First-principles data

Calculations on the (10-10) surface of wurtzite AlP (P63mc) (6.7 Å film) with r²SCAN yield an average nearest-neighbor distance of 2.297 Å, a height difference between the highest and lowest nuclei in the film of 4.832 Å and a minimum nearest-neighbour distance of 2.255 Å. With r²SCAN, we obtain for a neutral W vacancy (8-fold site) in NbW3 (Cmmm) (36-atom cell) a mean outward relaxation of the nearest neighbours around the defect of -0.032 Å and a maximum host-atom displacement Δr_max of 0.054 Å.